Relaxed structures from a DFT study of Mo on Si's site at the Si core of the basal 30° Shockley partial in SiC (P63mc)

They can include metastable forms and reference structures, such as a clean host or a free molecule. Learned potentials proposed many of the starting structures, and made any amorphous part.

The defect in the dipole's cell (C448MoSi447, net moment 2 μB), relaxed in r2SCAN:
896
Lattice="19.1785 -20.1684 -0.681 18.2296 20.1684 0.7312 0 0 12.3107" pbc="T T T"
Si 11.868 0.266 0.046
Si 20.808 -2.199 0.129
C 15.393 -0.33 0.086
C 17.273 -17.956 0.196
Si 20.837 -17.332 0.198
C 20.891 -5.354 0.238
Si 19.1 -4.729 0.226
C 19.044 -2.834 0.156
C 24.396 -2.801 0.186
Si 15.488 -2.219 0.192
Si 26.165 -2.135 0.174
C 15.554 -15.432 0.29
C 20.888 -15.442 0.251
Si 19.114 -14.809 0.262
C 19.141 -12.913 0.292
C 24.502 -12.926 0.313
Si 15.585 -12.287 0.327
Si 20.925 -12.29 0.291
C 15.592 -10.403 0.326
C 20.931 -10.399 0.301
Si 17.368 -9.772 0.302
Si 22.712 -9.764 0.321
C 17.36 -7.879 0.282
C 22.703 -7.862 0.312
Si 15.581 -7.261 0.298
Si 20.915 -7.245 0.28
C 15.56 -5.375 0.27
Si 13.78 -4.755 0.311
Si 24.459 -4.698 0.273
C 13.739 -2.862 0.275
Si 10.25 -2.318 0.337
C 13.806 -12.901 0.367
C 10.257 -10.39 0.429
C 26.287 -10.403 0.381
Si 12.037 -9.774 0.377
Si 28.07 -9.766 0.447
C 12.033 -7.892 0.357
Si 10.253 -7.285 0.418
Si 26.277 -7.217 0.388
C 10.249 -5.413 0.422
C 26.266 -5.31 0.353
C 28.064 -7.85 0.473
Si 8.479 -4.785 0.496
C 8.487 -2.906 0.536
C 31.686 -5.357 0.599
Si 29.917 -4.697 0.566
Si 8.668 0.248 0.592
C 3.223 -2.845 0.668
C 30.037 -2.823 0.733
Si 5.001 -2.221 0.652
Si 31.8 -2.18 0.721
C 5.076 -0.327 0.75
Si 3.328 0.313 0.779
Si 35.427 0.322 0.843
C 31.899 -0.287 0.856
Si 30.164 0.373 0.942
C 3.427 2.203 0.875
Si 7.051 2.788 0.938
C 8.848 2.115 0.989
C 30.214 2.264 1.046
Si 33.743 2.847 0.968
C 7.091 4.686 0.996
Si 5.304 5.338 0.965
Si 7.112 7.861 1.039
Si 10.698 5.297 1.121
Si 32.019 5.378 1.075
C 10.69 7.213 1.122
Si 28.484 2.977 1.153
C 28.492 4.832 1.169
Si 26.71 5.422 1.243
C 26.708 7.299 1.233
Si 12.473 7.854 1.205
Si 28.488 7.905 1.175
C 12.465 9.755 1.214
Si 24.927 10.399 1.229
C 24.93 12.28 1.224
Si 12.477 12.92 1.248
C 24.997 2.254 1.318
C 12.497 4.684 1.258
C 23.182 4.753 1.322
Si 16.077 5.349 1.327
Si 21.404 5.372 1.342
C 16.053 7.246 1.283
C 21.384 7.264 1.31
Si 17.829 7.876 1.304
Si 23.154 7.897 1.285
C 17.819 9.765 1.292
C 23.15 9.776 1.266
Si 14.251 10.388 1.261
Si 19.598 10.398 1.293
C 14.257 12.288 1.282
C 19.606 12.292 1.3
Si 17.831 12.914 1.309
Si 23.16 12.908 1.27
C 17.857 14.804 1.341
C 23.176 14.791 1.302
Si 16.087 15.438 1.341
Si 21.413 15.431 1.338
Si 25.071 0.354 1.436
C 14.34 2.19 1.421
C 19.705 2.216 1.427
Si 12.524 2.786 1.353
Si 17.917 2.837 1.426
Si 23.222 2.865 1.372
C 17.865 4.726 1.358
C 16.141 17.334 1.405
Si 17.929 17.964 1.42
C 23.338 -0.295 1.524
Si 19.803 0.321 1.532
C 18.008 19.86 1.499
C 18.056 -0.321 1.573
Si 14.45 0.299 1.599
C 19.934 -17.959 1.723
Si 18.17 -17.328 1.743
C 16.389 -2.846 1.73
C 21.716 -2.823 1.693
Si 18.145 -2.21 1.683
Si 23.483 -2.18 1.688
C 12.662 -0.351 1.694
C 18.217 -15.439 1.796
Si 16.448 -14.804 1.828
Si 21.793 -14.815 1.798
C 21.819 -12.916 1.828
Si 18.252 -12.29 1.836
Si 23.606 -12.295 1.849
C 18.259 -10.402 1.839
Si 20.037 -9.768 1.836
C 14.693 -7.88 1.846
C 20.028 -7.873 1.821
Si 18.245 -7.253 1.814
C 18.221 -5.365 1.777
C 23.573 -5.337 1.814
Si 16.438 -4.739 1.791
Si 21.774 -4.718 1.771
C 27.219 -2.717 1.786
Si 12.826 -2.234 1.807
C 16.471 -12.912 1.857
Si 12.925 -12.273 1.917
C 12.928 -10.396 1.908
C 23.608 -10.398 1.866
Si 14.702 -9.771 1.867
Si 25.392 -9.762 1.911
C 25.383 -7.852 1.916
Si 12.912 -7.266 1.883
Si 23.593 -7.232 1.856
C 12.893 -5.379 1.866
Si 11.113 -4.758 1.944
Si 27.193 -4.655 1.888
Si 9.365 -9.774 1.976
C 9.363 -7.899 1.963
Si 7.59 -7.276 2.023
Si 28.965 -7.225 2.033
C 7.599 -5.401 2.046
C 11.066 -2.832 1.951
C 28.975 -5.322 2.052
Si 5.84 -4.75 2.106
Si 7.666 -2.259 2.118
Si 32.592 -4.72 2.164
C 5.878 -2.856 2.164
Si 2.353 -2.208 2.218
Si 29.076 -2.143 2.178
C 7.828 -0.367 2.196
C 32.667 -2.824 2.251
Si 34.453 -2.199 2.28
C 2.424 -0.313 2.296
Si 0.672 0.319 2.32
Si 6.027 0.287 2.278
C 34.533 -0.303 2.375
Si 32.776 0.336 2.416
Si 27.635 0.555 2.362
C 6.127 2.175 2.445
Si 4.345 2.82 2.431
C 29.28 -0.279 2.476
C 32.852 2.225 2.506
C 4.395 4.713 2.488
Si 9.781 2.728 2.619
Si 31.101 2.874 2.581
C 9.792 4.646 2.625
C 31.13 4.759 2.623
Si 8.001 5.31 2.559
C 8.008 7.222 2.583
C 27.62 2.373 2.715
Si 29.372 5.422 2.7
C 29.377 7.298 2.707
Si 9.793 7.85 2.651
C 9.787 9.757 2.676
Si 11.57 10.393 2.745
Si 25.851 2.92 2.828
C 25.827 4.793 2.8
Si 13.395 5.33 2.799
Si 24.054 5.397 2.845
C 13.376 7.232 2.759
C 18.721 7.255 2.85
C 24.043 7.282 2.821
Si 15.155 7.866 2.81
Si 20.494 7.884 2.846
Si 25.818 7.904 2.778
C 15.145 9.758 2.807
C 20.487 9.77 2.83
C 25.816 9.778 2.76
Si 16.927 10.394 2.829
Si 22.263 10.402 2.81
C 11.57 12.3 2.771
C 16.935 12.29 2.843
C 22.269 12.29 2.812
Si 15.156 12.914 2.831
Si 20.498 12.914 2.84
C 11.607 2.136 2.896
C 22.354 2.231 2.93
Si 15.238 2.824 2.949
C 15.191 4.714 2.867
C 20.527 4.736 2.893
Si 18.745 5.361 2.889
C 15.186 14.806 2.865
C 20.52 14.801 2.871
Si 18.754 15.436 2.89
C 18.801 17.33 2.949
C 26.051 -0.247 2.988
Si 22.442 0.336 3.044
C 17.036 2.206 2.974
Si 20.575 2.848 2.952
C 15.401 -0.334 3.13
C 20.695 -0.311 3.09
Si 17.147 0.311 3.087
C 19.042 -2.834 3.237
C 24.445 -2.788 3.25
Si 20.805 -2.199 3.21
C 17.275 -17.955 3.275
Si 20.839 -17.333 3.274
C 20.889 -15.442 3.328
Si 19.115 -14.809 3.34
C 15.56 -5.376 3.344
C 20.889 -5.355 3.317
Si 19.099 -4.729 3.305
Si 24.475 -4.69 3.346
C 13.74 -2.867 3.332
Si 15.488 -2.222 3.256
Si 26.236 -2.117 3.261
Si 11.791 0.255 3.294
C 15.556 -15.432 3.368
C 13.808 -12.9 3.446
C 19.141 -12.913 3.369
C 24.499 -12.924 3.39
Si 15.586 -12.287 3.404
Si 20.925 -12.29 3.368
C 15.592 -10.403 3.4
C 20.931 -10.399 3.378
Si 17.368 -9.772 3.378
Si 22.712 -9.765 3.398
C 12.033 -7.892 3.434
C 17.36 -7.88 3.358
C 22.701 -7.865 3.39
Si 15.581 -7.261 3.375
Si 20.914 -7.246 3.358
C 26.281 -5.298 3.422
Si 13.781 -4.758 3.383
C 10.257 -10.389 3.507
C 26.287 -10.405 3.459
Si 12.037 -9.774 3.453
Si 28.07 -9.769 3.526
Si 10.253 -7.287 3.486
Si 26.283 -7.212 3.461
C 10.248 -5.416 3.492
C 28.065 -7.857 3.55
Si 8.477 -4.791 3.585
Si 29.895 -4.697 3.627
C 8.474 -2.917 3.647
Si 10.229 -2.317 3.598
C 31.675 -5.348 3.675
C 3.225 -2.844 3.739
C 29.945 -2.801 3.719
Si 5.003 -2.221 3.721
Si 31.76 -2.184 3.786
C 5.086 -0.326 3.793
Si 3.333 0.312 3.836
Si 8.594 0.263 3.842
C 31.867 -0.289 3.944
Si 35.431 0.323 3.923
C 3.43 2.202 3.95
Si 30.109 0.36 4.022
Si 7.037 2.803 4.023
Si 33.745 2.849 4.047
Si 5.3 5.343 4.043
C 8.813 2.139 4.086
C 30.209 2.247 4.121
C 7.083 4.695 4.075
Si 7.111 7.859 4.116
C 10.218 -0.507 4.16
Si 28.476 2.931 4.238
C 28.487 4.805 4.25
Si 10.7 5.297 4.196
Si 32.021 5.379 4.154
C 10.691 7.212 4.198
C 12.503 4.689 4.329
Si 26.713 5.416 4.321
C 26.71 7.295 4.311
Si 12.473 7.853 4.282
Si 28.487 7.907 4.253
C 12.465 9.753 4.292
C 23.151 9.776 4.344
Si 14.25 10.39 4.339
Si 24.927 10.4 4.306
C 24.93 12.282 4.3
Si 12.473 12.924 4.325
Si 23.16 12.909 4.346
C 24.997 2.261 4.391
Si 12.537 2.797 4.425
Si 23.223 2.866 4.446
C 17.863 4.725 4.436
C 23.182 4.754 4.399
Si 16.076 5.348 4.405
Si 21.404 5.373 4.419
C 16.052 7.245 4.361
C 21.384 7.265 4.387
Si 17.828 7.875 4.382
Si 23.154 7.897 4.362
C 17.819 9.765 4.37
Si 19.598 10.398 4.371
C 14.254 12.291 4.36
C 19.606 12.291 4.378
Si 17.831 12.914 4.387
C 17.859 14.804 4.42
C 23.177 14.792 4.374
Si 16.089 15.438 4.42
Si 21.413 15.431 4.413
Si 25.109 0.368 4.496
C 14.357 2.192 4.494
C 19.701 2.216 4.505
Si 17.913 2.835 4.504
C 16.149 17.333 4.487
Si 17.933 17.964 4.501
C 23.359 -0.289 4.583
Si 19.792 0.321 4.611
C 18.011 19.86 4.58
C 12.846 -0.366 4.75
C 18.037 -0.32 4.653
Si 14.535 0.297 4.661
C 19.938 -17.959 4.801
Si 18.172 -17.329 4.821
Si 21.779 -4.717 4.845
C 16.377 -2.843 4.809
C 21.728 -2.821 4.763
Si 18.136 -2.209 4.761
Si 23.501 -2.175 4.752
C 18.218 -15.439 4.875
Si 16.449 -14.804 4.906
Si 21.79 -14.811 4.877
C 16.471 -12.911 4.935
C 21.817 -12.914 4.906
Si 18.252 -12.29 4.913
Si 23.606 -12.295 4.928
C 18.258 -10.402 4.917
C 23.609 -10.398 4.944
Si 14.707 -9.777 4.945
Si 20.037 -9.769 4.914
C 14.704 -7.893 4.924
C 20.026 -7.873 4.898
Si 18.243 -7.253 4.892
Si 23.594 -7.232 4.93
C 12.927 -5.419 4.944
C 18.217 -5.365 4.855
C 23.578 -5.337 4.883
Si 16.432 -4.738 4.869
C 27.196 -2.731 4.881
Si 12.872 -2.261 4.88
Si 12.925 -12.273 4.994
C 12.928 -10.395 4.986
Si 25.392 -9.762 4.987
C 9.365 -7.891 5.041
C 25.385 -7.849 4.989
Si 12.929 -7.286 4.961
Si 11.153 -4.838 5.018
Si 27.186 -4.659 4.971
C 11.167 -3.009 5.02
Si 9.366 -9.771 5.054
Si 7.589 -7.278 5.102
Si 28.963 -7.228 5.108
C 7.591 -5.405 5.126
C 28.971 -5.324 5.125
Si 5.83 -4.756 5.184
Si 32.588 -4.722 5.238
C 5.846 -2.87 5.244
Si 7.603 -2.251 5.2
Si 29.023 -2.144 5.226
C 32.647 -2.827 5.311
Si 2.361 -2.209 5.296
Si 34.444 -2.2 5.349
C 7.616 -0.357 5.296
C 2.443 -0.313 5.372
C 34.533 -0.305 5.447
Si 0.681 0.318 5.397
Si 5.931 0.303 5.37
C 29.164 -0.261 5.528
Si 32.779 0.332 5.481
C 6.103 2.189 5.526
Si 4.335 2.832 5.511
C 32.852 2.222 5.581
C 4.389 4.721 5.566
Si 8.003 5.31 5.636
Si 9.8 2.741 5.687
Si 31.1 2.866 5.651
C 9.797 4.653 5.702
C 31.129 4.754 5.698
C 8.008 7.221 5.661
Si 9.793 7.848 5.729
C 27.591 2.373 5.785
Si 29.373 5.421 5.769
C 13.374 7.229 5.838
C 29.378 7.298 5.781
C 9.787 9.754 5.754
C 25.817 9.779 5.837
Si 11.57 10.392 5.822
C 11.569 12.3 5.848
C 10.245 -0.515 5.899
Si 25.836 2.928 5.901
C 15.189 4.713 5.947
C 25.822 4.798 5.879
Si 13.393 5.326 5.88
Si 24.051 5.4 5.923
C 18.722 7.255 5.927
C 24.042 7.284 5.899
Si 15.154 7.865 5.888
Si 20.495 7.884 5.924
Si 25.818 7.904 5.855
C 15.144 9.758 5.884
C 20.487 9.77 5.908
Si 16.927 10.393 5.907
Si 22.264 10.402 5.888
C 16.934 12.29 5.92
C 22.271 12.291 5.889
Si 15.155 12.915 5.909
Si 20.499 12.915 5.917
C 15.183 14.807 5.941
C 20.523 14.802 5.949
C 25.945 -0.285 6.043
C 11.638 2.155 5.955
C 22.357 2.23 6.006
Si 15.235 2.823 6.03
Si 20.577 2.847 6.028
C 20.528 4.736 5.97
Si 18.746 5.361 5.967
Si 18.756 15.436 5.967
C 18.808 17.331 6.027
Si 22.451 0.335 6.109
Si 27.588 0.553 6.147
C 17.034 2.206 6.056
C 15.392 -0.33 6.241
C 20.701 -0.312 6.161
Si 11.868 0.266 6.201
Si 17.142 0.312 6.184
C 19.043 -2.834 6.308
C 24.422 -2.802 6.328
Si 15.487 -2.219 6.347
Si 20.806 -2.2 6.28
Si 26.2 -2.14 6.334
C 17.274 -17.956 6.352
Si 20.838 -17.332 6.353
C 15.555 -15.433 6.445
C 20.889 -15.442 6.406
Si 19.115 -14.808 6.418
C 19.141 -12.913 6.447
Si 20.925 -12.29 6.447
C 17.36 -7.879 6.438
Si 20.914 -7.246 6.434
C 15.56 -5.376 6.426
C 20.89 -5.355 6.39
Si 19.099 -4.729 6.38
Si 24.466 -4.699 6.423
C 13.739 -2.863 6.431
C 13.807 -12.902 6.523
C 24.501 -12.928 6.468
Si 15.585 -12.287 6.483
C 15.592 -10.403 6.481
C 20.93 -10.399 6.456
C 26.287 -10.407 6.535
Si 12.036 -9.774 6.532
Si 17.368 -9.772 6.457
Si 22.712 -9.765 6.475
C 12.033 -7.892 6.512
C 22.701 -7.864 6.465
Si 15.581 -7.261 6.453
Si 26.28 -7.216 6.538
C 26.275 -5.304 6.5
Si 13.78 -4.756 6.466
Si 10.249 -2.318 6.492
C 10.257 -10.391 6.584
Si 28.069 -9.772 6.602
C 28.063 -7.861 6.626
Si 10.253 -7.285 6.573
C 10.249 -5.413 6.577
Si 8.479 -4.785 6.652
Si 29.894 -4.702 6.691
C 8.487 -2.906 6.691
C 29.941 -2.804 6.745
Si 8.668 0.248 6.748
C 31.675 -5.35 6.752
C 3.224 -2.845 6.824
Si 5.001 -2.221 6.807
Si 31.759 -2.193 6.85
C 5.076 -0.327 6.905
Si 3.329 0.313 6.935
C 31.881 -0.297 7.002
Si 35.427 0.322 6.998
C 3.428 2.203 7.031
Si 30.143 0.343 7.08
C 8.848 2.115 7.145
Si 7.051 2.788 7.094
Si 33.743 2.847 7.123
Si 5.304 5.338 7.12
C 30.203 2.242 7.19
C 7.091 4.685 7.151
Si 32.02 5.377 7.23
Si 7.111 7.858 7.193
Si 28.48 2.969 7.305
C 28.491 4.826 7.323
Si 10.698 5.297 7.277
C 10.69 7.212 7.278
Si 28.488 7.905 7.33
C 12.497 4.684 7.413
Si 26.71 5.42 7.398
C 16.053 7.246 7.438
C 26.709 7.297 7.389
Si 12.473 7.853 7.36
Si 23.154 7.896 7.44
C 12.465 9.753 7.37
C 17.819 9.765 7.448
C 23.15 9.776 7.422
Si 14.25 10.389 7.416
Si 19.598 10.398 7.448
Si 24.927 10.399 7.384
C 14.255 12.29 7.437
C 24.93 12.28 7.379
Si 12.473 12.922 7.403
Si 23.16 12.908 7.426
C 24.996 2.252 7.471
Si 12.524 2.787 7.509
Si 23.221 2.865 7.526
C 17.865 4.726 7.513
C 23.182 4.752 7.478
Si 16.077 5.35 7.482
Si 21.404 5.372 7.498
C 21.384 7.264 7.465
Si 17.829 7.876 7.459
C 19.606 12.292 7.455
Si 17.831 12.914 7.464
C 17.858 14.804 7.496
C 23.177 14.791 7.457
Si 16.088 15.438 7.495
Si 21.413 15.431 7.494
Si 25.065 0.352 7.586
C 14.34 2.19 7.577
C 19.704 2.216 7.582
Si 17.917 2.837 7.581
C 16.145 17.333 7.558
Si 17.931 17.964 7.575
C 18.055 -0.322 7.727
C 23.333 -0.298 7.674
Si 19.803 0.32 7.687
C 18.008 19.86 7.654
C 21.711 -2.825 7.838
Si 18.144 -2.21 7.837
Si 23.476 -2.185 7.825
C 12.661 -0.351 7.849
Si 14.45 0.299 7.755
C 19.934 -17.959 7.879
Si 18.17 -17.328 7.899
C 18.221 -5.365 7.932
Si 16.438 -4.739 7.946
Si 21.772 -4.72 7.921
C 16.389 -2.846 7.885
C 18.217 -15.439 7.952
Si 16.448 -14.804 7.983
Si 21.793 -14.815 7.954
C 16.472 -12.912 8.012
C 21.818 -12.917 7.984
Si 18.252 -12.29 7.991
Si 23.605 -12.295 8.005
C 18.259 -10.402 7.995
C 23.607 -10.399 8.021
Si 14.702 -9.771 8.023
Si 20.037 -9.769 7.992
C 14.693 -7.88 8.002
C 20.028 -7.873 7.976
Si 12.912 -7.266 8.039
Si 18.245 -7.253 7.969
Si 23.592 -7.235 8.007
C 12.893 -5.379 8.022
C 23.57 -5.341 7.96
Si 27.183 -4.663 8.045
C 27.192 -2.727 7.951
Si 12.826 -2.234 7.962
Si 12.924 -12.274 8.072
C 12.927 -10.397 8.063
Si 9.365 -9.774 8.131
Si 25.391 -9.765 8.063
C 9.363 -7.899 8.118
C 25.381 -7.857 8.064
Si 11.113 -4.758 8.099
C 11.066 -2.832 8.106
Si 7.59 -7.276 8.178
Si 28.962 -7.232 8.181
C 7.599 -5.401 8.201
C 28.969 -5.332 8.191
Si 5.84 -4.75 8.261
Si 32.59 -4.724 8.314
C 5.878 -2.856 8.32
Si 7.666 -2.259 8.273
Si 29.045 -2.162 8.271
C 32.655 -2.827 8.379
Si 2.353 -2.209 8.373
Si 34.446 -2.201 8.422
C 7.828 -0.367 8.351
Si 6.027 0.287 8.434
C 2.423 -0.313 8.451
C 34.527 -0.305 8.525
Si 0.671 0.319 8.475
Si 27.629 0.544 8.508
C 29.268 -0.298 8.628
Si 32.767 0.33 8.564
C 6.127 2.175 8.601
Si 4.346 2.82 8.586
C 4.395 4.713 8.643
C 32.848 2.221 8.657
Si 31.095 2.864 8.729
Si 8.001 5.309 8.714
C 8.008 7.221 8.738
Si 9.781 2.728 8.775
C 9.792 4.646 8.78
C 31.128 4.753 8.774
Si 9.792 7.85 8.807
C 9.786 9.755 8.833
C 27.618 2.364 8.868
Si 29.371 5.418 8.854
C 13.375 7.231 8.915
C 29.377 7.296 8.861
Si 25.818 7.903 8.934
C 25.816 9.777 8.915
Si 11.57 10.391 8.899
C 11.57 12.298 8.926
Si 25.85 2.916 8.982
C 15.191 4.714 9.022
C 20.527 4.736 9.048
C 25.827 4.79 8.955
Si 13.395 5.33 8.954
Si 18.745 5.36 9.045
Si 24.054 5.396 9.001
C 18.721 7.255 9.005
C 24.043 7.281 8.977
Si 15.155 7.865 8.965
Si 20.494 7.884 9.001
C 15.145 9.758 8.961
C 20.487 9.77 8.985
Si 16.927 10.393 8.984
Si 22.263 10.402 8.965
C 16.935 12.29 8.998
C 22.269 12.29 8.967
Si 15.156 12.913 8.986
Si 20.498 12.914 8.995
C 15.185 14.805 9.018
C 20.52 14.801 9.027
Si 18.754 15.435 9.045
C 26.038 -0.253 9.136
C 11.607 2.136 9.051
C 17.037 2.206 9.129
C 22.355 2.229 9.085
Si 15.239 2.824 9.104
Si 20.575 2.847 9.107
C 18.801 17.329 9.104
C 20.694 -0.312 9.244
Si 17.147 0.311 9.242
Si 22.441 0.334 9.197
C 15.402 -0.334 9.285
C 17.273 -17.956 9.429
Si 20.838 -17.333 9.429
C 19.042 -2.834 9.391
C 24.401 -2.795 9.386
Si 15.489 -2.222 9.412
Si 20.805 -2.2 9.361
Si 26.174 -2.131 9.392
C 15.555 -15.433 9.522
C 20.889 -15.442 9.483
Si 19.115 -14.809 9.495
C 19.141 -12.914 9.525
C 24.5 -12.924 9.546
Si 20.925 -12.29 9.524
C 20.931 -10.399 9.534
Si 17.368 -9.772 9.534
C 17.36 -7.879 9.514
C 22.702 -7.865 9.545
Si 15.581 -7.261 9.53
Si 20.915 -7.246 9.513
C 15.561 -5.376 9.5
C 20.89 -5.355 9.47
Si 13.781 -4.758 9.539
Si 19.099 -4.729 9.46
Si 24.461 -4.697 9.494
C 13.74 -2.867 9.487
Si 11.791 0.255 9.45
C 13.807 -12.902 9.6
Si 15.586 -12.287 9.558
C 15.592 -10.403 9.556
C 26.287 -10.404 9.614
Si 12.036 -9.774 9.608
Si 22.712 -9.765 9.553
C 12.033 -7.892 9.589
Si 10.253 -7.287 9.641
Si 26.276 -7.224 9.61
C 10.248 -5.416 9.647
C 26.263 -5.323 9.563
C 10.256 -10.389 9.662
Si 28.07 -9.768 9.682
C 28.065 -7.852 9.707
Si 8.477 -4.791 9.74
Si 29.908 -4.727 9.748
C 29.996 -2.859 9.737
C 31.685 -5.364 9.829
C 8.475 -2.917 9.802
Si 10.229 -2.316 9.753
C 3.224 -2.844 9.895
Si 5.002 -2.221 9.876
Si 31.772 -2.187 9.924
C 5.085 -0.326 9.949
Si 3.332 0.312 9.992
Si 8.594 0.263 9.997
C 31.867 -0.294 10.095
Si 35.428 0.322 10.075
C 3.43 2.202 10.105
Si 30.109 0.351 10.181
C 8.813 2.139 10.241
Si 7.037 2.803 10.179
Si 33.743 2.848 10.199
C 7.083 4.696 10.23
Si 5.3 5.343 10.198
C 10.218 -0.506 10.315
C 30.21 2.247 10.269
Si 32.02 5.377 10.306
Si 7.111 7.86 10.272
Si 28.476 2.926 10.391
C 28.487 4.802 10.404
Si 10.7 5.298 10.351
C 10.691 7.212 10.354
Si 12.473 7.853 10.438
Si 28.487 7.907 10.408
C 12.465 9.754 10.449
C 24.997 2.262 10.547
C 12.503 4.689 10.484
Si 26.713 5.415 10.476
C 16.052 7.245 10.516
C 21.384 7.265 10.542
C 26.71 7.295 10.466
Si 17.828 7.875 10.537
Si 23.154 7.897 10.517
C 17.819 9.764 10.525
C 23.15 9.776 10.499
Si 14.251 10.387 10.494
Si 19.598 10.398 10.526
Si 24.927 10.4 10.461
C 14.258 12.286 10.515
C 19.606 12.291 10.533
C 24.93 12.281 10.456
Si 12.479 12.916 10.48
Si 17.831 12.914 10.542
Si 23.16 12.909 10.501
C 23.176 14.792 10.53
Si 25.108 0.37 10.649
C 14.357 2.192 10.649
Si 12.537 2.797 10.58
Si 23.223 2.865 10.602
C 17.864 4.725 10.591
C 23.181 4.754 10.555
Si 16.076 5.348 10.56
Si 21.404 5.373 10.575
C 17.858 14.804 10.574
Si 16.087 15.437 10.573
Si 21.413 15.431 10.569
C 16.142 17.333 10.635
C 23.358 -0.29 10.738
C 19.702 2.215 10.661
Si 17.914 2.835 10.66
Si 17.93 17.964 10.653
C 18.008 19.859 10.733
C 18.038 -0.32 10.808
Si 14.536 0.298 10.817
Si 19.794 0.319 10.767
C 21.719 -2.821 10.919
Si 18.138 -2.209 10.917
Si 23.488 -2.177 10.905
C 12.846 -0.366 10.905
C 19.936 -17.96 10.956
Si 18.17 -17.329 10.976
C 18.217 -15.439 11.029
Si 21.79 -14.811 11.032
Si 18.244 -7.253 11.047
C 18.218 -5.364 11.011
C 23.575 -5.336 11.04
Si 16.433 -4.737 11.024
Si 21.776 -4.717 11.001
C 16.379 -2.842 10.964
C 27.007 -2.795 10.985
Si 12.872 -2.261 11.036
Si 16.448 -14.804 11.061
C 16.471 -12.911 11.09
C 21.817 -12.914 11.062
Si 12.925 -12.273 11.149
Si 18.252 -12.29 11.069
Si 23.605 -12.295 11.083
C 12.928 -10.396 11.141
C 18.258 -10.402 11.072
C 23.608 -10.398 11.1
Si 14.707 -9.777 11.1
Si 20.037 -9.768 11.07
Si 25.391 -9.762 11.143
C 14.705 -7.893 11.079
C 20.027 -7.872 11.054
C 25.384 -7.851 11.146
Si 12.929 -7.286 11.116
Si 23.593 -7.232 11.086
C 12.927 -5.418 11.099
Si 27.135 -4.679 11.115
Si 9.366 -9.771 11.21
C 9.365 -7.891 11.196
Si 11.153 -4.837 11.173
C 11.166 -3.008 11.175
Si 7.589 -7.278 11.257
Si 28.962 -7.214 11.265
C 7.591 -5.405 11.281
C 28.967 -5.281 11.28
Si 5.83 -4.756 11.34
Si 32.589 -4.725 11.393
C 5.845 -2.87 11.4
Si 7.603 -2.251 11.355
Mo 28.967 -2.219 11.387
C 32.647 -2.827 11.464
Si 2.359 -2.209 11.451
Si 34.444 -2.201 11.501
C 7.616 -0.357 11.452
C 2.442 -0.313 11.527
Si 5.93 0.303 11.525
C 34.534 -0.305 11.601
Si 0.679 0.318 11.552
Si 32.781 0.334 11.636
C 29.195 -0.178 11.727
C 6.102 2.189 11.681
C 32.852 2.223 11.734
Si 4.335 2.832 11.666
C 4.389 4.721 11.721
Si 9.8 2.741 11.842
Si 31.1 2.868 11.804
Si 8.003 5.311 11.791
C 8.008 7.223 11.816
C 27.589 2.382 11.945
C 9.797 4.654 11.857
C 31.129 4.756 11.851
Si 29.373 5.422 11.922
C 29.378 7.298 11.935
Si 9.793 7.849 11.884
C 9.787 9.756 11.91
C 25.82 4.801 12.035
Si 13.393 5.326 12.035
C 13.374 7.229 11.994
Si 15.155 7.864 12.043
Si 25.818 7.904 12.01
C 15.145 9.757 12.04
C 25.817 9.779 11.992
Si 11.568 10.394 11.977
Si 22.264 10.402 12.043
C 11.567 12.305 12.005
C 22.27 12.291 12.045
C 10.245 -0.515 12.055
C 11.638 2.155 12.11
Si 25.835 2.932 12.058
C 15.189 4.713 12.103
C 20.528 4.735 12.126
Si 18.746 5.36 12.122
Si 24.05 5.402 12.078
C 18.722 7.255 12.083
C 24.042 7.285 12.054
Si 20.494 7.884 12.079
C 20.487 9.77 12.063
Si 16.927 10.393 12.062
C 16.935 12.29 12.076
Si 15.157 12.913 12.064
Si 20.498 12.915 12.073
C 15.185 14.806 12.096
C 20.522 14.802 12.104
Si 18.755 15.436 12.122
C 25.947 -0.28 12.197
C 17.034 2.206 12.211
C 22.359 2.23 12.162
Si 15.235 2.823 12.185
Si 20.577 2.847 12.184
C 18.804 17.331 12.181
C 20.703 -0.311 12.318
Si 17.143 0.312 12.34
Si 22.453 0.335 12.266
Si 27.59 0.566 12.321
